amorphous Si3N4 with 4.3 F and 4.3 NH per nm², MoF6 adsorbed, 1.16 nm² cell by r2SCAN+rVV10 (remark: one patch of a glass that a learned potential made; the slab has a lower form) -> nearest-neighbour distance from the molecule's F to surface Si 1.85 Å, nearest-neighbour distance from the molecule's Mo to surface N 2.26 Å, nearest-neighbour distance from the molecule's F to surface H 1.98 Å, max. Δd/d0 of the molecule's Mo-F bonds on adsorption 17 %, Bader net charge of the adsorbate -0.44 e